DFT results

Calculations on Cu5Sn2 in Cmcm with DFT-r2SCAN yield a density of 8.74 g cm⁻³, a signed distance to the hull of all other phases (positive above) of 41 meV atom⁻¹, a cohesive energy E_c of 3.66 eV atom⁻¹ and a total DOS at the Fermi energy of 0.32 per eV per atom.
With Boltzmann equation in r2SCAN+U, we obtain for ZrWO4 in I41/amd a coherence fraction κ_C/κ_L at 300 K (r2SCAN+U, BTE) of 7.70 % and a mean fractional phonon linewidth ⟨Γ/ω⟩ at T = 300 K from r²SCAN+U of 2.4 %.
Calculations on NaInSe2 in R-3m with DFT-r2SCAN yield a calculated Kane energy E_P of the lowest direct interband transition of 0.00 eV.
Calculations on cubic BAs with DFT-r2SCAN yield a phonon thermal conductivity κ_ph in the direction where it is highest, from the Boltzmann equation with r2SCAN at 300 K of 1408.43 W/m-K.
Calculations on MgZr3Co8 in R3m with r2SCAN, from the optical spectrum yield a plasma frequency of the conduction electrons of 2.81 eV.
Calculations on AgMgInTe3 in Cm with DFT-r2SCAN yield an ε_∞ (r2SCAN) of 7.56.
Calculations on AuAlSiO4 in R3c with DFT-r2SCAN yield a shear modulus G of 25 GPa and an elastic modulus of 67 GPa.
With DFT-HSE06, we obtain for SrCa2P2 in P-3m1 a net magnetization of 0.00 Bohr magnetons per atom.
With r2SCAN+rVV10, we obtain for A15 V3Co a volume of 12.2 A^3/atom.
With ensemble Monte Carlo (on r2SCAN's valleys corrected by HSE06, with an input set by hand), we obtain for scheelite SrWO4 in I41/a (bands: hse06, direction: fastest, kelvin: 300, field: 300, length: 50, screening: 0.046) (remark: with an input chosen by hand) an electron mobility parallel to the electric field (Monte Carlo) of 8 cm2/V·s.
Calculations on YCu2Si2 in P4/nmm with DFT-r2SCAN yield a net magnetization of 0.00 Bohr magnetons per atom.
With r2SCANh, we obtain for monoclinic Bi2Te2O5(TeO3)2 a net magnetization of 0.00 Bohr magnetons per atom.
With r2SCAN+rVV10, we obtain for the (001) surface of LaNbSi in P4/nmm a surface energy of 0.61 J m-2.
Calculations on CdZn2Te3 in Cc with AMSET without the carriers' screening of phonons (r2SCAN's bands fitted to HSE06's, with spin-orbit coupling) yield a hole mobility at 900 K (AMSET) of 20 cm2/V·s, a peak thermoelectric power factor (PF) for holes calculated with AMSET at 900 K of 15.6 μW/(cm K²), a p-type Seebeck coefficient S (10¹⁹ cm⁻³, 900 K, AMSET) of 419 uV/K, a dimensionless figure of merit at 900 K, optimized over hole concentration, for an assumed phonon thermal conductivity of 0.85, an AMSET-calculated p-type mobility at 900 K along the axis with the second-highest mobility of 20 cm2/V·s and a hole POP scattering rate at 900 K (undoped crystal) of 143.8 per ps.
With a calculation of effective masses (r2SCAN on HSE06's structure, without spin-orbit coupling), we obtain for schiavinatoite (NbBO4) an energy separation between the highest and second-highest valence bands at the VBM k-point of 0.50 eV.
Calculations on NaLiCrO4 in Cmcm with r2SCAN+U yield a bulk modulus B of 49 GPa.